Simulation summary

| crystal | space group | case | method | result |
|---|---|---|---|---|
| Cd3ZnS4 | P-43m | +3% shear strain between [001] and [110] | GGA-PBEsol | average distance from each atom to its closest neighbor 2.404 Å; minimum first-shell distance around S 2.332 Å; maximum first-shell bond length around sulfur 2.522 Å |
| V5B2Si | I4/mcm | +2% uniaxial strain along [110], other dimensions held | r2SCAN meta-GGA | average distance from each atom to its closest neighbor 2.187 Å; minimum first-shell distance around V 2.233 Å; maximum first-shell bond length around vanadium 2.674 Å |
| AlGa5Se6 | - | sheet, -1.5% biaxial strain in its plane | GGA-PBE | average distance from each atom to its closest neighbor 2.465 Å; thickness between the outermost atoms 4.900 Å; minimum first-shell distance around Ga 2.475 Å; maximum first-shell bond length around gallium 2.519 Å |
| tetragonal hafnium zirconate (HfZrO4) | P-4m2 | -1.5% uniaxial strain along [001], other dimensions held | GGA-PBE | average distance from each atom to its closest neighbor 2.082 Å; minimum first-shell distance around Zr 2.082 Å; maximum first-shell bond length around zirconium 2.082 Å |
| rhombohedral Hf3 N8 Si3 | R3 | +2.25% uniaxial strain along [0001], other dimensions held | GGA-PBE | average distance from each atom to its closest neighbor 1.818 Å; minimum first-shell distance around Hf 1.973 Å; maximum first-shell bond length around hafnium 2.263 Å |
| ScInSi2O7 | C2 | +0.75% shear strain between [010] and [001] | GGA-PBEsol | average distance from each atom to its closest neighbor 1.719 Å; minimum first-shell distance around O 1.621 Å; maximum first-shell bond length around oxygen 1.648 Å |
| WVS2Te2 | - | sheet, -1.5% biaxial strain in its plane | GGA-PBE | average distance from each atom to its closest neighbor 2.480 Å; thickness between the outermost atoms 3.332 Å; minimum first-shell distance around W 2.380 Å; maximum first-shell bond length around tungsten 2.408 Å |
| orthorhombic Fe1 Mn2 Ni3 | Pmmm | +6.75% shear strain between [010] and [100] | GGA-PBEsol | average distance from each atom to its closest neighbor 2.425 Å; minimum first-shell distance around Fe 2.411 Å; maximum first-shell bond length around iron 2.629 Å |
| orthorhombic O6 Si2 Ti1 | C222 | +3% shear strain between [001] and [100] | GGA-PBE | average distance from each atom to its closest neighbor 1.658 Å; minimum first-shell distance around Ti 1.813 Å; maximum first-shell bond length around titanium 1.821 Å |
| orthorhombic Cd2 Se1 Te2 Zn1 | Imm2 | +4.5% shear strain between [010] and [001] | DFT-LDA | average distance from each atom to its closest neighbor 2.609 Å; minimum first-shell distance around Cd 2.622 Å; maximum first-shell bond length around cadmium 2.762 Å |
| MnP-type platinum monosilicide | - | +2.4% biaxial strain in the (001) plane, other dimensions held | GGA-PBE | average distance from each atom to its closest neighbor 2.452 Å; minimum first-shell distance around Si 2.452 Å; maximum first-shell bond length around silicon 2.970 Å |
| cubic Al1 Cu1 | Pm-3m | on the lattice of TiCu | GGA-PBEsol | average distance from each atom to its closest neighbor 2.629 Å; mean distance between the aluminum site and the 8 closest atoms 2.629 Å |